According to PBEsol on HSE06 geometries, Zr on Si's site next to interstitial O in α-quartz SiO2 (space group P3221) (charge +1, spin 1/2, about C1 symmetry) has a N↑ − N↓ summed over all O atoms of 1.00 electrons, a N↑ − N↓ summed over all Si atoms of 0.01 electrons and a N↑ − N↓ summed over all Zr atoms of 0.00 electrons.
According to r2SCAN on HSE06 geometries, a Vac_{Zr} center in zirconium(IV) silicate (space group I41/amd, No. 141) (charge -1, spin 1/2, about C1 symmetry) (remark: this charge is never the stable one; the state is in doubt) has a N↑ − N↓ summed over all O atoms of 1.02 electrons, a N↑ − N↓ summed over all Si atoms of -0.01 electrons and a N↑ − N↓ summed over all Zr atoms of -0.01 electrons.
According to DD-PBE0 on HSE06 geometries, an Os_{Zr} center in monoclinic zirconium(IV) oxide (charge +2, spin 1, about C1 symmetry) has a N↑ − N↓ summed over all O atoms of 0.65 electrons, a N↑ − N↓ summed over all Os atoms of 1.33 electrons and a N↑ − N↓ summed over all Zr atoms of 0.02 electrons.
According to HSE06, an Os_{Ti} center in rutile (titanium(IV) oxide) (charge +3, spin 1/2, about D2h symmetry) has a N↑ − N↓ summed over all O atoms of 0.27 electrons, a N↑ − N↓ summed over all Os atoms of 0.68 electrons and a N↑ − N↓ summed over all Ti atoms of 0.05 electrons.
According to HSE06, a Te_{O} center in zinc monoxide (charge +1, spin 1/2, about C1 symmetry) has a N↑ − N↓ summed over all O atoms of 0.34 electrons, a N↑ − N↓ summed over all Te atoms of 0.52 electrons and a N↑ − N↓ summed over all Zn atoms of 0.14 electrons.
According to PBEsol on HSE06 geometries, Si on Y's site in cubic Y2O3 (space group Ia-3) (charge +2, spin 1/2, on the Y site with 6 O at a mean 2.28 Å, about C1 symmetry) has a N↑ − N↓ summed over all O atoms of 1.03 electrons, a N↑ − N↓ summed over all Si atoms of 0.00 electrons and a N↑ − N↓ summed over all Y atoms of -0.02 electrons.